Computed values

formula, system, functional, remark, molecular ΔE_ads (negative for binding) [eV]
bare (100) face of copper, "bis(ethylcyclopentadienyl)ruthenium adsorbed on a full inhibitor layer of (dimethylamino)trimethylsilane (bound by SiMe3(NMe2) → SiC5H14N* + ½ H2; 2.0 per nm²), less one molecule per cell,, 1.01 nm² supercell", rev-vdW-DF2//r2SCAN+rVV10, not checked against measurements; crowded by its periodic images, -0.88
bare Pt(111), "H2O adsorbed on a full inhibitor layer of butylphosphonic acid (bound by BuPO3H2 → PC4H10O3* + ½ H2; 4.8 per nm²), 1.67 nm² cell", RPBE//r2SCAN+rVV10, r2SCAN+rVV10 missed its lab check on layers' densities and losses, 0.35